Q: What does HSE12s give for neutral Sc on the Y site (Sc_Y) (site 2 of 4) in ScSe₇Y₄ (Cm, no. 8) (36-atom simulation cell)?
A: The D(E) averaged from about 0.4 eV below to about 0.4 eV above E_F is 0.153 states/eV per atom.

Q: What does r2SCAN+SOC give for the neutral Mo vacancy (V_Mo) (site 1 of 3) in AlIrMo₅Ru (Pmm2, no. 25) (32-atom simulation cell)?
A: The D(E) averaged from about 0.4 eV below to about 0.4 eV above E_F is 0.725 states/eV per atom.

Task: estimate the PBEsol result for S substituting for N (next to 4 Al, 1 Mo and 1 Zr) in ZrAlMoN3 (I4mm) (6.67% S).
Answer: D(E) averaged from about 0.4 eV below to about 0.4 eV above E_F 0.384 states/eV per atom

Task: estimate the vdW-DF3-opt1 result for Ag₃Zn₄ (I4/mmm, no. 139).
Answer: D(E) averaged from about 0.4 eV below to about 0.4 eV above E_F 0.240 states/eV per atom

Q: What does PBEsol give for a neutral Ta-on-Mo antisite (next to 5 Ge and 4 Si) in TaMo3Si2Ge6 (Pm) (24-atom cell)?
A: The D(E) averaged from about 0.4 eV below to about 0.4 eV above E_F is 0.290 states/eV per atom.

Q: What does rVV10 give for a B dopant on a Se site (B_Se) (site 3 of 3) in Se₃Zr (P2₁/m, no. 11) (1-in-24 replacement)?
A: The D(E) averaged from about 0.4 eV below to about 0.4 eV above E_F is 0.173 states/eV per atom.

Q: What does r2SCAN+rVV10 give for Al₆Cu₃Sr₂ (P31m, no. 157)?
A: The D(E) averaged from about 0.4 eV below to about 0.4 eV above E_F is 0.407 states/eV per atom.

Q: What does BEEF-vdW give for InLa₂ (Pnma, no. 62)?
A: The D(E) averaged from about 0.4 eV below to about 0.4 eV above E_F is 1.265 states/eV per atom.

Task: estimate the HISS result for a Cd dopant on a Sn site (Cd_Sn) in In₆Sn (R3̄, no. 148) (1-in-5 replacement).
Answer: D(E) averaged from about 0.4 eV below to about 0.4 eV above E_F 0.451 states/eV per atom

Task: estimate the HSE06 result for Al₃V₂ (C2/m, no. 12) (remark: doubtful: the average over energy may be far from the value at the Fermi level itself, and can even change the other way).
Answer: D(E) averaged from about 0.4 eV below to about 0.4 eV above E_F 0.242 states/eV per atom

Q: What does PBEsol give for the neutral Te vacancy (V_Te) (site 2 of 4) in Ba₂GeTe₅ (Cm, no. 8) (32-atom simulation cell)?
A: The D(E) averaged from about 0.4 eV below to about 0.4 eV above E_F is 0.145 states/eV per atom.

Q: What does LDA give for B₂Mo₅P (Fmmm, no. 69)?
A: The D(E) averaged from about 0.4 eV below to about 0.4 eV above E_F is 0.647 states/eV per atom.

Q: What does r2SCAN+rVV10 give for neutral Pt on the S site (Pt_S) (next to 3 Nb) in Nb₂PtS₄Se₂ (C2/m, no. 12) (27-atom simulation cell)?
A: The D(E) averaged from about 0.4 eV below to about 0.4 eV above E_F is 0.160 states/eV per atom.

Q: What does HSE06 give for AlCu₃In₂Y₃ (Amm2, no. 38)?
A: The D(E) averaged from about 0.4 eV below to about 0.4 eV above E_F is 0.381 states/eV per atom.

Task: estimate the HSE06 result for a Li dopant on an Ag site (Li_Ag) in AgCu₂Pt (P4/mmm, no. 123) (1-in-8 replacement).
Answer: D(E) averaged from about 0.4 eV below to about 0.4 eV above E_F 0.254 states/eV per atom

Task: estimate the PBEsol result for the neutral N vacancy (V_N) in As₃Ba₂La₄N₂ (I4/mmm, no. 139) (33-atom simulation cell).
Answer: D(E) averaged from about 0.4 eV below to about 0.4 eV above E_F 0.420 states/eV per atom

Q: What does PBEsol give for an As dopant on a P site (As_P) in BaMnP (P4/nmm, no. 129) (1-in-8 replacement)?
A: The D(E) averaged from about 0.4 eV below to about 0.4 eV above E_F is 0.776 states/eV per atom, the spin polarization around the Fermi energy is -24.34 %, the net spin magnetisation per cell is 12.1 μ_B and the largest on-site spin moment is 1.578 μ_B.

Task: estimate the r2SCAN+D3(BJ)-ATM result for a neutral Nb vacancy in Ba4ScNb3O12 (Im-3m) (40-atom cell).
Answer: D(E) averaged from about 0.4 eV below to about 0.4 eV above E_F 0.165 states/eV per atom

Q: What does HSE06 give for an Au dopant on a Cu site (Au_Cu) (next to 12 Cu) in AgCu₄ (I4/mmm, no. 139) (1-in-20 replacement)?
A: The D(E) averaged from about 0.4 eV below to about 0.4 eV above E_F is 0.225 states/eV per atom.

Task: estimate the r2SCAN result for a Zr dopant on an Y site (Zr_Y) in B₂Ni₅Y (Immm, no. 71) (1-in-4 replacement).
Answer: D(E) averaged from about 0.4 eV below to about 0.4 eV above E_F 0.510 states/eV per atom

Task: estimate the HSE06 result for a Tl dopant on a Ga site (Tl_Ga) in CGaTi₂ MAX phase (1-in-8 replacement).
Answer: D(E) averaged from about 0.4 eV below to about 0.4 eV above E_F 0.259 states/eV per atom

Task: estimate the HISS result for neutral Pt on the Cu site (Pt_Cu) (next to 8 Cu, 3 Ni and 1 Pt) in Cu₆NiPt (C2/m, no. 12) (32-atom simulation cell).
Answer: D(E) averaged from about 0.4 eV below to about 0.4 eV above E_F 0.256 states/eV per atom

Task: estimate the SG4 result for PSi₂Te₃Y₆ (C2/m, no. 12).
Answer: D(E) averaged from about 0.4 eV below to about 0.4 eV above E_F 0.256 states/eV per atom

Q: What does r2SCAN give for neutral Au on the Al site (Au_Al) in AgAlAuY (F4̄3m, no. 216) (32-atom simulation cell)?
A: The D(E) averaged from about 0.4 eV below to about 0.4 eV above E_F is 0.392 states/eV per atom.